First-principles data

Task: estimate the B2GP-PLYP-D3(BJ)//ωB97X-D3(BJ) result for gaseous ZrF⁺ (triplet, cation of: zirconium monofluoride) (remark: the singlet is spin-contaminated, so the true gap is probably about twice this).
Answer: ΔE_elec(singlet − triplet) 0.23 eV

Q: What does r2SCAN+rVV10 give for a free-standing (-101) film of 4 cation layers cut from monoclinic (P21/c) HfO2 (bare) (remark: not checked against measurements; the film left that phase as it relaxed, and what it became depends on the search)?
A: The average net cation charge from Bader analysis in cation layer 1 from the surface, mean of both surfaces is 2.59 e and the average net cation charge from Bader analysis in cation layer 2 from the surface, mean of both surfaces is 2.64 e.

Task: estimate the r2SCAN+rVV10 result for a gain peak (mostly the antisymmetric C-H stretch of CH3 bonded to Si; the lower in wavenumber of 2 such) in the infrared difference spectrum (after less before, reacting groups only, field normal to the surface, 20 cm-1 line width) of the step O-H* + SiMe3Cl → O-SiMe2Cl* + CH4 on α-cristobalite SiO2(101) with 4.9 single silanols per nm² (1.6 nm² cell) (remark: not checked against measurements; the product may have lower forms).
Answer: IR intensity gain per cell, expressed as a single line of equal peak height 2.1 km/mol

Task: estimate the r2SCAN+rVV10 result for a single Ir adatom at an A step (with a square microfacet), with Ni in every second site of its edge, of Ir(111) (remark: this method missed its lab check on barriers; the adatom is metastable, as it's lower once it enters or rearranges the surface; the slab's magnetism may be an artefact; the added element's arrangement is assumed).
Answer: Ed on the upper terrace (hop mechanism) 0.472 eV, Ea for hopping along the step foot 1.404 eV, step-descent barrier by hopping, from the upper step edge 0.704 eV, additional step-edge barrier for hopping down, taken as descent saddle energy minus terrace saddle energy 0.200 eV, descent saddle-point energy for the exchange mechanism, relative to the upper-edge adsorption site 0.032 eV and Schwoebel barrier for exchange at the step edge (descent saddle less terrace saddle) -0.471 eV

Q: What does B2GP-PLYP-D3(BJ)//ωB97X-D3(BJ) give for the gas-phase ion-pair formation e⁻ + BMe2(NEt2) → BMe2⁻ + NEt2⁺ (rearranged) + e⁻ (remark: not checked against measurements)?
A: The 0 K thermochemical threshold energy is 10.34 eV.

Task: estimate the r2SCAN+rVV10 result for a vacuum-separated ZrO2 (011) slab containing 8 cation planes and constructed from the non-centrosymmetric orthorhombic structure (space group Pca2_1) (spontaneous polarization along c, (1×2) supercell, 1 O²⁻/76 Å² shifted from the − face to the + face) (remark: not checked against measurements).
Answer: normalised mid-film polar displacement δ/δ_bulk along the bulk displacement direction 113 %, magnitude of the cation off-centring relative to the anions, parallel to the surface, at the centre of the film 0.238 Å and relative cation–anion displacement at the centre of the film (positive for cations shifted towards the positive surface) 0.224 Å

Task: estimate the HSE06 result for C on Si's site with added H near the interface of SiO2 on the polar faces of 4H-SiC (0.8 Å into the 4H-SiC from interface 1, the Si face, (0001), of 4H-SiC against SiO2) (remark: one site in one model; one charge is only metastable; the passivant doesn't stay bonded at the defect; includes a wider rearrangement of the stack; its depth differs with its charge; this method missed its lab check).
Answer: thermodynamic charge-state transition energy (+2/+1) measured from the valence band top of 4H-SiC -0.82 eV

Q: What does PBEsol on rescaled r2SCAN geometries give for interstitial Cl (Cl_i) diffusion in trigonal Ta2N (space group P-31m, No. 162) (at the energy minimum Cl displaces one N atom and sits on its lattice site) (remark: not checked against measurements; the lowest interstitial has a host atom off its site, which may take a high barrier to reach; the small cell strains the saddle, raising its energy; reaching this path from the most stable site may cost more)?
A: The migration energy for three-dimensional diffusion excluding zero-point energy is 2.25 eV and the energy barrier to diffusion in 3D with zero-point vibrational energy from r2SCAN is 2.24 eV.

Q: What does r2SCAN+rVV10 give for the reaction AsH2C(CH3)3(g) → AsHC(CH3)3* + H* (dissociative adsorption) at facing atoms of two dimer rows (bare Si and bare Si) on Si (001) 2x1 (clean surface) (A_cell = 2.36 nm²) (remark: a state with two lone dangling bonds may have a lower, spin-polarized form)?
A: The new As-Si bond length in the product is 2.38 Å and the new H-Si bond length in the product is 1.49 Å.

Task: estimate the scalar-relativistic MP2 result for a two-atom system of uncharged Cu and Sb in free space (lowest state found, impact parameter b = 0, vs. Ecm) (remark: not checked against measurements).
Answer: r_min at 1 eV 1.849 Å, r_min at 3 eV 1.751 Å, r_min at 10 eV 1.570 Å, r_min at 30 eV 1.355 Å, r_min at 100 eV 1.100 Å and r_min at 300 eV 0.872 Å

Q: What does B2GP-PLYP-D3(BJ)//ωB97X-D3(BJ) give for the gas-phase dissociation InMe(OMe)2 → InMe(OMe) + OCH3 (remark: not checked against measurements)?
A: The bond dissociation energy at 0 K is 3.08 eV.

Task: estimate the PBE0-D3(BJ)/SMD//B3LYP-D4 result for Cl2 oxidation of the Ge–Ge linkage of Ge(GeH3)(OH)2-GeH3 (a molecular model of germanium) in water (oxidation in a single elementary step, 1 molar etchant, 3 more waters included explicitly) (remark: this method missed its lab check; the change with temperature is unreliable; ωB97M-V's barriers for Ge and SiGe are far above those from measured etch rates).
Answer: lg(k/s⁻¹) per bond from Eyring theory at 80 °C and c(etchant) = 1 mol/L 2.4

Q: What does ωB97X-D3(BJ) give for gaseous CoMe(CO)4 (name: tetracarbonyl(methyl)cobalt)?
A: The ZPE is 1.933 eV.

Q: What does r²SCAN give for Ti on Nb's site in ferroelectric LiNbO3 (space group R3c) (remark: this charge state isn't settled)?
A: The Ti local moment for q = +2 (PAW sphere) is -0.02 μB.

Q: What does ωB97M-V//r2SCAN+rVV10 give for aniline adsorbed on amorphous Al2O3 with 7.2 F per nm² (not dissociated, surface concentration 0.90E14 cm-2) (remark: not checked against measurements; one small patch, and a learned potential made the glass; the surface is metastable, as it has a lower form; a bond of the surface opens)?
A: The ΔE_ads (negative means binding) is -2.11 eV.

Task: estimate the r²SCAN result for a Ga atom (neighbours O at 1.86, 1.89, 1.89, 1.97 and 2.04 Å; nearest metal Ga at 2.93 Å; 2.09 Å from the defect) at an O vacancy (charge +2; the missing O was bonded to 3 Ga; nearest metals Ga at 2.1 Å, Ga at 2.1 Å, Ga at 2.3 Å, Ga at 2.7 Å and Ga at 3.1 Å) in Ga2O3 in the amorphous state (remark: such values missed their lab check; a learned potential made the glass).
Answer: ⁷¹Ga quadrupolar coupling constant C_Q -14.1 MHz and ηQ 0.75

Task: estimate the scalar-relativistic LDA result for an isolated pair of neutral V and Mn atoms (lowest electronic state found, relative to the separate atoms) (remark: not checked against measurements).
Answer: interatomic potential at 0.5 Å 1039.3 eV, interatomic potential at 0.6 Å 520.6 eV, interatomic potential at 0.7 Å 269.7 eV, interatomic potential at 0.8 Å 145.2 eV, interatomic potential at 0.9 Å 79.59 eV and interatomic potential at 1 Å 42.30 eV

Q: What does B3LYP-D4/C-PCM with no outer waters give for the neutral complex [Zr(C6H5O7)(OH)(H2O)4] in water (square antiprismatic, singlet, ligand bound by 1 alcohol O and 2 carboxyl O, protonated at carboxyl O; ligand, in any protonation state: citrate)?
A: The d(O–H) of the most positively charged hydrogen is 0.971 Å, the zero-point vibrational energy (ZPVE) is 605.5 kJ/mol and the CN(Zr) is 8.

Q: What does HSE06-D3(BJ)//r2SCAN+rVV10 give for the reaction B2H6(g) → BH3* + BH3(g) (dissociative adsorption) at the two atoms of one dimer (bare Ge and bare Ge) on otherwise H-covered Si(001)-2×1, with its top two layers of Ge (2.36 nm² cell) (remark: r2SCAN+rVV10 missed its lab check on barriers; a lower path may exist; the products lie above the transition state; the saddle covers only part of the step)?
A: The activation barrier from the adsorbed state is 0.56 eV, the ETS relative to separated reactants is 0.13 eV and the energetic span of the reaction path, desorption included (largest rise from any state to a later one) is 1.10 eV.

Q: What does PBEsol on rescaled r2SCAN geometries give for a freestanding 1.04-nm-thick (100)-oriented thin film of cubic RuAl (space group Pm-3m, No. 221) (conduction along [011] at 300 K, ordered array of 5.6 hydrogen adatoms per nm² on the upper face of 7 atomic layers ending in aluminum on both sides) (remark: not checked against measurements)?
A: The width-normalised ballistic conductance for a chemical potential shift of -0.2 eV is 12.5 G₀/nm, the width-normalised ballistic conductance for a chemical potential shift of -0.1 eV is 12.1 G₀/nm, the width-normalised ballistic conductance for a chemical potential shift of +0.1 eV is 9.42 G₀/nm and the width-normalised ballistic conductance for a chemical potential shift of +0.2 eV is 8.34 G₀/nm.

Task: estimate the r²SCAN result for an O atom (bonded to 2 Ga and 2 Zn; 2.68 Å from the defect) at an O vacancy holding one H (charge +1; as H on metal; the missing O was bonded to 1 In and 2 Ga; nearest metals Ga at 1.5 Å, Ga at 2.0 Å, In at 2.5 Å, In at 3.2 Å and Ga at 3.6 Å) in amorphous InGaZnO4 (cooled at 3 K/ps) (remark: not checked against measurements; a learned potential made the glass; includes a lasting rearrangement of the glass; without the cell's charged background, about 0.2 eV higher per unit of positive charge; with the core hole its sign may differ).
Answer: initial-state O 1s binding energy relative to the average for oxygen in the defect-free film 0.35 eV and initial-state O 1s core-level shift (CLS) from the same atom's binding energy in the pristine structure -0.47 eV

Q: What does ωB97M-V//ωB97X-D3(BJ) give for the gas-phase dissociative electron attachment e⁻ + SbOF → SbF⁻ + O (remark: not checked against measurements)?
A: The 0 K thermochemical threshold energy is 3.27 eV.

Task: estimate the transition-state theory on r2SCAN+rVV10 result for (cyclopentadienyl)trimethoxohafnium adsorbed on amorphous MoO3 with 4.1 OH per nm² (a model of molybdenum's native oxide) (1.46 nm² cell) (remark: not checked against measurements; includes a rearrangement of the surface; one patch of a glass that a learned potential made).
Answer: Arrhenius activation energy of molecular desorption at 250 °C 1.93 eV, log10(A_des / s⁻¹) for molecular desorption at 250 °C 22.5, base-10 logarithm of the rate constant for desorption of the intact molecule in s⁻¹ at 150 °C -0.5, base-10 logarithm of the rate constant for desorption of the intact molecule in s⁻¹ at 250 °C 3.9, base-10 logarithm of the rate constant for desorption of the intact molecule in s⁻¹ at 350 °C 6.9 and base-10 logarithm of the rate constant for desorption of the intact molecule in s⁻¹ at 450 °C 9.0

Task: estimate the LC-ωPBE-D3(BJ)/SMD//B3LYP-D4 result for the aqueous cleavage of the Sn-O bond of Sn(OH)2F-OSn(OH)3 (a cluster model of SnO2) by acid hydrolysis with H3O⁺ (3 further explicit waters, etchant at 1 mol/L, hydrolysis) (remark: this method missed its lab check; includes the metal's uptake of water; the metal may hold too few waters; forms with a further bridge, which can be much lower, were left out).
Answer: ΔG(separated reactants → reactant complex) at 25 °C -86.8 kJ/mol, activation free energy ΔG‡ for breaking the Sn-O bond at 25 °C (referenced to infinitely separated reactants) -42.7 kJ/mol and G(product complex) − G(separated reactants) at 25 °C -75.9 kJ/mol

Task: estimate the r2SCAN-D4//ωB97X-D3(BJ) result for the gas-phase dissociative ionization e⁻ + TeCl(NEtMe) → Te(NEtMe)⁺ + Cl + 2 e⁻ (remark: not checked against measurements; a ground state's spin is unsure).
Answer: 0 K thermochemical threshold energy 10.04 eV

Task: estimate the PBE0-D3(BJ) result for gaseous Ti(NMe2)4(py) (py: pyridine).
Answer: molecular dipole moment 4.19 D, HOMO energy, E_HOMO -5.12 eV, computed HOMO–LUMO gap 3.81 eV, zero-point correction 1094.7 kJ/mol, standard absolute molar entropy, 298 K 702 J/(mol K) and harmonic wavenumber of the strongest infrared band 2944 cm-1

Task: estimate the rev-vdW-DF2 result for Co(0001) with adsorbed HBr and no other surface species or termination layer (coverage 1.19 per nm², reacted: split into Br (on Co) and H (on Co), 1 Br-H bond opened) (remark: the same calculation in r2SCAN+rVV10 missed its lab check; other products may be lower).
Answer: reactive adsorption energy relative to the gas-phase molecule (negative = exothermic) -2.29 eV

Task: estimate the r2SCAN-D4//ωB97X-D3(BJ) result for the gas-phase DEA pathway from TaCl4(NH2) to the fragment anion NH2⁻ and its neutral counterpart TaCl4 (remark: not checked against measurements).
Answer: 0 K thermochemical threshold energy 3.07 eV

Task: estimate the ωB97M-V//ωB97X-D3(BJ) result for gaseous HfClBr2⁺ (cation of: dibromochlorohafnium).
Answer: GS spin multiplicity 1

Task: estimate the r²SCAN result for an In atom (bonded to 6 O; 3.27 Å from the defect) at interstitial H (charge -1; as H on metal; nearest metals In at 1.8 Å, In at 1.9 Å, Zn at 3.1 Å, In at 3.3 Å and Ga at 3.3 Å) in amorphous multicomponent oxide with In, Ga and Zn cations in a mole ratio of 4:1:1 (remark: not checked against measurements; a learned potential made the glass; usually not the lowest form at this charge; without the cell's charged background, about 0.2 eV higher per unit of positive charge; with the core hole its sign may differ).
Answer: initial-state In 1s binding energy relative to the average for indium in the defect-free film -0.39 eV and initial-state In 1s core-level shift (CLS) from the same atom's binding energy in the pristine structure 0.03 eV

Task: estimate the HSE06-D3(BJ)//r2SCAN+rVV10 result for the reaction Si-H* + BuSH → Si-SBu* + H2 (BuSH = butanethiol) on β-Si3N4(0001) with 6.0 Si-H and 6.0 NH per nm² (1.50 nm² cell) (remark: r2SCAN+rVV10 missed its lab check on barriers).
Answer: Ea from the adsorbed state 2.08 eV and ETS relative to the separated reactants 1.41 eV

Task: estimate the PBE0-D3(BJ)//ωB97X-D3(BJ) result for the gas-phase dissociative ionization e⁻ + V(iPr)Cl3 → VCl3 + iPr⁺ + 2 e⁻ (remark: not checked against measurements).
Answer: 0 K thermochemical threshold energy 8.95 eV